[r2SCAN+rVV10] amorphous 37Ta2O5·34.2HfO2·28.8ZrO2 (remark: a learned potential made the glass): phonon heat capacity Cv(500 K) in the harmonic approximation = 0.364 J g⁻¹ K⁻¹, phonon heat capacity Cv(600 K) in the harmonic approximation = 0.377 J g⁻¹ K⁻¹
[r2SCAN+rVV10] amorphous Ge22Se78 (remark: a learned potential made the glass): phonon heat capacity Cv(100 K) in the harmonic approximation = 0.218 J g⁻¹ K⁻¹, phonon heat capacity Cv(150 K) in the harmonic approximation = 0.262 J g⁻¹ K⁻¹, phonon heat capacity Cv(200 K) in the harmonic approximation = 0.284 J g⁻¹ K⁻¹, phonon heat capacity Cv(250 K) in the harmonic approximation = 0.296 J g⁻¹ K⁻¹, phonon heat capacity Cv(300 K) in the harmonic approximation = 0.303 J g⁻¹ K⁻¹, phonon heat capacity Cv(400 K) in the harmonic approximation = 0.311 J g⁻¹ K⁻¹
[r2SCAN+rVV10] amorphous Si65B35 oxynitride with 55% N (remark: a learned potential made the glass): phonon heat capacity Cv(500 K) in the harmonic approximation = 1.04 J g⁻¹ K⁻¹, phonon heat capacity Cv(600 K) in the harmonic approximation = 1.12 J g⁻¹ K⁻¹
[r2SCAN+rVV10] a-Ge30Sb21S49 (remark: a learned potential made the glass): phonon heat capacity Cv(100 K) in the harmonic approximation = 0.236 J g⁻¹ K⁻¹, phonon heat capacity Cv(150 K) in the harmonic approximation = 0.297 J g⁻¹ K⁻¹, phonon heat capacity Cv(200 K) in the harmonic approximation = 0.332 J g⁻¹ K⁻¹, phonon heat capacity Cv(250 K) in the harmonic approximation = 0.351 J g⁻¹ K⁻¹, phonon heat capacity Cv(300 K) in the harmonic approximation = 0.363 J g⁻¹ K⁻¹, phonon heat capacity Cv(400 K) in the harmonic approximation = 0.377 J g⁻¹ K⁻¹
[r2SCAN+rVV10] a-Ge17Te9Se74 (remark: a learned potential made the glass): phonon heat capacity Cv(100 K) in the harmonic approximation = 0.214 J g⁻¹ K⁻¹, phonon heat capacity Cv(150 K) in the harmonic approximation = 0.252 J g⁻¹ K⁻¹, phonon heat capacity Cv(200 K) in the harmonic approximation = 0.272 J g⁻¹ K⁻¹, phonon heat capacity Cv(250 K) in the harmonic approximation = 0.282 J g⁻¹ K⁻¹, phonon heat capacity Cv(300 K) in the harmonic approximation = 0.288 J g⁻¹ K⁻¹, phonon heat capacity Cv(400 K) in the harmonic approximation = 0.294 J g⁻¹ K⁻¹
[r2SCAN+rVV10] amorphous 60HfO2·23MgO·12TiO2·5SiO2 (remark: a learned potential made the glass): phonon heat capacity Cv(500 K) in the harmonic approximation = 0.413 J g⁻¹ K⁻¹, phonon heat capacity Cv(600 K) in the harmonic approximation = 0.428 J g⁻¹ K⁻¹
[r2SCAN+rVV10] a-Ge7Sb30Se56S7 (remark: a learned potential made the glass): phonon heat capacity Cv(100 K) in the harmonic approximation = 0.206 J g⁻¹ K⁻¹, phonon heat capacity Cv(150 K) in the harmonic approximation = 0.241 J g⁻¹ K⁻¹, phonon heat capacity Cv(200 K) in the harmonic approximation = 0.257 J g⁻¹ K⁻¹, phonon heat capacity Cv(250 K) in the harmonic approximation = 0.266 J g⁻¹ K⁻¹, phonon heat capacity Cv(300 K) in the harmonic approximation = 0.271 J g⁻¹ K⁻¹, phonon heat capacity Cv(400 K) in the harmonic approximation = 0.276 J g⁻¹ K⁻¹
[r2SCAN+rVV10] amorphous 57.4SnO2·20.5SiO2·19.5MgO·2.6Ga2O3 (remark: a learned potential made the glass): phonon heat capacity Cv(500 K) in the harmonic approximation = 0.554 J g⁻¹ K⁻¹, phonon heat capacity Cv(600 K) in the harmonic approximation = 0.576 J g⁻¹ K⁻¹
[r2SCAN+rVV10] a-Hf0.51Al0.49O1.457N0.199 (remark: a learned potential made the glass): phonon heat capacity Cv(500 K) in the harmonic approximation = 0.439 J g⁻¹ K⁻¹, phonon heat capacity Cv(600 K) in the harmonic approximation = 0.458 J g⁻¹ K⁻¹
[r2SCAN+rVV10] a-Ag22In7Se71 (remark: a learned potential made the glass): phonon heat capacity Cv(500 K) in the harmonic approximation = 0.280 J g⁻¹ K⁻¹, phonon heat capacity Cv(600 K) in the harmonic approximation = 0.281 J g⁻¹ K⁻¹
[r2SCAN+rVV10] a-Ge50As12Te38 (remark: a learned potential made the glass): phonon heat capacity Cv(500 K) in the harmonic approximation = 0.262 J g⁻¹ K⁻¹, phonon heat capacity Cv(600 K) in the harmonic approximation = 0.263 J g⁻¹ K⁻¹
[r2SCAN+rVV10] a-As14Te74Se12 (remark: a learned potential made the glass): phonon heat capacity Cv(500 K) in the harmonic approximation = 0.216 J g⁻¹ K⁻¹, phonon heat capacity Cv(600 K) in the harmonic approximation = 0.217 J g⁻¹ K⁻¹
[r2SCAN+rVV10] amorphous Sb29Ge10Se61 (remark: a learned potential made the glass): phonon heat capacity Cv(100 K) in the harmonic approximation = 0.203 J g⁻¹ K⁻¹, phonon heat capacity Cv(150 K) in the harmonic approximation = 0.236 J g⁻¹ K⁻¹, phonon heat capacity Cv(200 K) in the harmonic approximation = 0.251 J g⁻¹ K⁻¹, phonon heat capacity Cv(250 K) in the harmonic approximation = 0.259 J g⁻¹ K⁻¹, phonon heat capacity Cv(300 K) in the harmonic approximation = 0.264 J g⁻¹ K⁻¹, phonon heat capacity Cv(400 K) in the harmonic approximation = 0.268 J g⁻¹ K⁻¹
[r2SCAN+rVV10] amorphous 73SiO2·27CaO (remark: a learned potential made the glass): phonon heat capacity Cv(500 K) in the harmonic approximation = 0.934 J g⁻¹ K⁻¹, phonon heat capacity Cv(600 K) in the harmonic approximation = 0.988 J g⁻¹ K⁻¹
[r2SCAN+rVV10] amorphous 52.9ZrO2·19.1Al2O3·16.9Nb2O5·11Y2O3 (remark: a learned potential made the glass): phonon heat capacity Cv(100 K) in the harmonic approximation = 0.188 J g⁻¹ K⁻¹, phonon heat capacity Cv(150 K) in the harmonic approximation = 0.299 J g⁻¹ K⁻¹, phonon heat capacity Cv(200 K) in the harmonic approximation = 0.388 J g⁻¹ K⁻¹, phonon heat capacity Cv(250 K) in the harmonic approximation = 0.455 J g⁻¹ K⁻¹, phonon heat capacity Cv(300 K) in the harmonic approximation = 0.505 J g⁻¹ K⁻¹, phonon heat capacity Cv(400 K) in the harmonic approximation = 0.570 J g⁻¹ K⁻¹
[r2SCAN+rVV10] amorphous 57.8SiO2·10.8B2O3·21.7ZnO·9.6K2O (remark: a learned potential made the glass; the cells have voids): phonon heat capacity Cv(100 K) in the harmonic approximation = 0.309 J g⁻¹ K⁻¹, phonon heat capacity Cv(150 K) in the harmonic approximation = 0.434 J g⁻¹ K⁻¹, phonon heat capacity Cv(200 K) in the harmonic approximation = 0.535 J g⁻¹ K⁻¹, phonon heat capacity Cv(250 K) in the harmonic approximation = 0.619 J g⁻¹ K⁻¹, phonon heat capacity Cv(300 K) in the harmonic approximation = 0.689 J g⁻¹ K⁻¹, phonon heat capacity Cv(400 K) in the harmonic approximation = 0.797 J g⁻¹ K⁻¹
[r2SCAN+rVV10] a-Sb42Se58 (remark: a learned potential made the glass): phonon heat capacity Cv(100 K) in the harmonic approximation = 0.199 J g⁻¹ K⁻¹, phonon heat capacity Cv(150 K) in the harmonic approximation = 0.227 J g⁻¹ K⁻¹, phonon heat capacity Cv(200 K) in the harmonic approximation = 0.239 J g⁻¹ K⁻¹, phonon heat capacity Cv(250 K) in the harmonic approximation = 0.245 J g⁻¹ K⁻¹, phonon heat capacity Cv(300 K) in the harmonic approximation = 0.249 J g⁻¹ K⁻¹, phonon heat capacity Cv(400 K) in the harmonic approximation = 0.253 J g⁻¹ K⁻¹
[DFT-r2SCAN] Fe65Hf20Co9Si6 metallic glass (remark: a learned potential made the glass): phonon heat capacity Cv(500 K) in the harmonic approximation = 0.305 J g⁻¹ K⁻¹, phonon heat capacity Cv(600 K) in the harmonic approximation = 0.308 J g⁻¹ K⁻¹
[r2SCAN+rVV10] a-Ge8Te27S65 (remark: a learned potential made the glass): phonon heat capacity Cv(100 K) in the harmonic approximation = 0.247 J g⁻¹ K⁻¹, phonon heat capacity Cv(150 K) in the harmonic approximation = 0.303 J g⁻¹ K⁻¹, phonon heat capacity Cv(200 K) in the harmonic approximation = 0.337 J g⁻¹ K⁻¹, phonon heat capacity Cv(250 K) in the harmonic approximation = 0.358 J g⁻¹ K⁻¹, phonon heat capacity Cv(300 K) in the harmonic approximation = 0.371 J g⁻¹ K⁻¹, phonon heat capacity Cv(400 K) in the harmonic approximation = 0.386 J g⁻¹ K⁻¹
[r2SCAN+rVV10] a-Si10B42C41H7 (at.%, ρ = 2.721 g/cm³) (remark: a learned potential made the glass; the glass is under strong stress): phonon heat capacity Cv(100 K) in the harmonic approximation = 0.138 J g⁻¹ K⁻¹, phonon heat capacity Cv(150 K) in the harmonic approximation = 0.316 J g⁻¹ K⁻¹, phonon heat capacity Cv(200 K) in the harmonic approximation = 0.512 J g⁻¹ K⁻¹, phonon heat capacity Cv(250 K) in the harmonic approximation = 0.704 J g⁻¹ K⁻¹, phonon heat capacity Cv(300 K) in the harmonic approximation = 0.880 J g⁻¹ K⁻¹, phonon heat capacity Cv(400 K) in the harmonic approximation = 1.17 J g⁻¹ K⁻¹
[r2SCAN+rVV10] a-(SiO2)0.93(P2O5)0.07 (remark: a learned potential made the glass; the cells have voids): phonon heat capacity Cv(100 K) in the harmonic approximation = 0.260 J g⁻¹ K⁻¹, phonon heat capacity Cv(150 K) in the harmonic approximation = 0.407 J g⁻¹ K⁻¹, phonon heat capacity Cv(200 K) in the harmonic approximation = 0.533 J g⁻¹ K⁻¹, phonon heat capacity Cv(250 K) in the harmonic approximation = 0.639 J g⁻¹ K⁻¹, phonon heat capacity Cv(300 K) in the harmonic approximation = 0.730 J g⁻¹ K⁻¹, phonon heat capacity Cv(400 K) in the harmonic approximation = 0.869 J g⁻¹ K⁻¹
[r2SCAN+rVV10] a-Si0.82Zr0.18O0.494N1.004 (remark: a learned potential made the glass): phonon heat capacity Cv(100 K) in the harmonic approximation = 0.177 J g⁻¹ K⁻¹, phonon heat capacity Cv(150 K) in the harmonic approximation = 0.306 J g⁻¹ K⁻¹, phonon heat capacity Cv(200 K) in the harmonic approximation = 0.421 J g⁻¹ K⁻¹, phonon heat capacity Cv(250 K) in the harmonic approximation = 0.520 J g⁻¹ K⁻¹, phonon heat capacity Cv(300 K) in the harmonic approximation = 0.602 J g⁻¹ K⁻¹, phonon heat capacity Cv(400 K) in the harmonic approximation = 0.724 J g⁻¹ K⁻¹
[r2SCAN+rVV10] a-Ga6Ge13Sb28Te53 (remark: a learned potential made the glass): phonon heat capacity Cv(100 K) in the harmonic approximation = 0.178 J g⁻¹ K⁻¹, phonon heat capacity Cv(150 K) in the harmonic approximation = 0.197 J g⁻¹ K⁻¹, phonon heat capacity Cv(200 K) in the harmonic approximation = 0.205 J g⁻¹ K⁻¹, phonon heat capacity Cv(250 K) in the harmonic approximation = 0.209 J g⁻¹ K⁻¹, phonon heat capacity Cv(300 K) in the harmonic approximation = 0.211 J g⁻¹ K⁻¹, phonon heat capacity Cv(400 K) in the harmonic approximation = 0.213 J g⁻¹ K⁻¹
[r2SCAN+rVV10] amorphous Hf41La37Sc22 oxide (remark: a learned potential made the glass): phonon heat capacity Cv(100 K) in the harmonic approximation = 0.148 J g⁻¹ K⁻¹, phonon heat capacity Cv(150 K) in the harmonic approximation = 0.217 J g⁻¹ K⁻¹, phonon heat capacity Cv(200 K) in the harmonic approximation = 0.269 J g⁻¹ K⁻¹, phonon heat capacity Cv(250 K) in the harmonic approximation = 0.305 J g⁻¹ K⁻¹, phonon heat capacity Cv(300 K) in the harmonic approximation = 0.331 J g⁻¹ K⁻¹, phonon heat capacity Cv(400 K) in the harmonic approximation = 0.363 J g⁻¹ K⁻¹